Calculated properties

Within r²SCAN, Ir5Mo4Nb in P4/mmm is found to have a DOS at the Fermi level of 0.55 per eV per atom.

Within r²SCAN, CuPtZrSi2 in I-4m2 is found to have a DOS at the Fermi level of 0.24 per eV per atom.

VZr2B6 in P6/mmm was studied in r²SCAN, where its DOS at the Fermi level equals 0.22 per eV per atom.

Au2LaSr in P4/mmm was studied in r²SCAN, where its DOS at the Fermi level equals 0.78 per eV per atom.

Ba4PtAg in P4/mmm was studied in r²SCAN, where its DOS at the Fermi level equals 0.68 per eV per atom.

Ir2Rh4W in C2/m was studied in r²SCAN, where its DOS at the Fermi level equals 0.89 per eV per atom.

IrLa in Pnma was studied in r²SCAN, where its DOS at the Fermi level equals 0.29 per eV per atom.

Within r²SCAN, RhMnCaSi2 in I-4m2 is found to have a DOS at the Fermi level of 0.36 per eV per atom.

Within r²SCAN, Ga9Ir2 in Pc is found to have a DOS at the Fermi level of 0.21 per eV per atom.

Sn3Rh4NiSr2 in P-4m2 was studied in r²SCAN, where its DOS at the Fermi level equals 0.54 per eV per atom.

Sn3Ga4MgBa2 in P-4m2 was studied in r²SCAN, where its DOS at the Fermi level equals 0.34 per eV per atom.

MnRhAs2 in Pmc21 was studied in r²SCAN, where its DOS at the Fermi level equals 0.41 per eV per atom.

Within r²SCAN, In6Sr in P4/nbm is found to have a DOS at the Fermi level of 0.35 per eV per atom.

Au2Ni4Ge7 in C2/m was studied in r²SCAN, where its DOS at the Fermi level equals 0.29 per eV per atom.

Zr3Al2 in P4/mbm was studied in r²SCAN, where its DOS at the Fermi level equals 0.97 per eV per atom.

Within r²SCAN, UK2Te3O12 in R-3m is found to have a DOS at the Fermi level of 0.091 per eV per atom.

Au2IrRhLa4 in P2/m was studied in r²SCAN, where its DOS at the Fermi level equals 0.46 per eV per atom.

Mn2BaGe2 in I4/mmm was studied in r²SCAN, where its DOS at the Fermi level equals 0.18 per eV per atom.

Rh12FeMn3 in P4/mmm was studied in r²SCAN, where its DOS at the Fermi level equals 0.95 per eV per atom.

Sr3Fe2SnO9 in P-3m1 was studied in r2SCAN+U, where its DOS at the Fermi level equals 0.096 per eV per atom.

Within r2SCAN+rVV10, BiLa6Sb2As3 in C2/m is found to have a DOS at the Fermi level of 0.069 per eV per atom.

Pd9Nb2Te in P4/mmm was studied in r²SCAN, where its DOS at the Fermi level equals 0.33 per eV per atom.

BiInZr in P4/nmm was studied in r2SCAN+rVV10, where its DOS at the Fermi level equals 0.43 per eV per atom.

Within r²SCAN, Ni2CaGeP in I4mm is found to have a DOS at the Fermi level of 0.58 per eV per atom.

Within r²SCAN, Sc7C2Sb3 in Cmmm is found to have a DOS at the Fermi level of 0.44 per eV per atom.

Ir2MgY3 in P4/mmm was studied in r²SCAN, where its DOS at the Fermi level equals 0.48 per eV per atom.

AuIn in Pnma was studied in r²SCAN, where its DOS at the Fermi level equals 0.28 per eV per atom.

Within r²SCAN, Ag2MgSc3 in P4/mmm is found to have a DOS at the Fermi level of 0.80 per eV per atom.

HfCe2Rb3Se6 in C2/m was studied in r2SCAN+rVV10, where its DOS at the Fermi level equals 0.51 per eV per atom.

Ni2EuSb2 in I4/mmm was studied in r²SCAN, where its DOS at the Fermi level equals 0.56 per eV per atom.

Zn11AgCa in C2/m was studied in r²SCAN, where its DOS at the Fermi level equals 0.34 per eV per atom.

Within r²SCAN, Hf4C2TeS in P-6m2 is found to have a DOS at the Fermi level of 0.17 per eV per atom.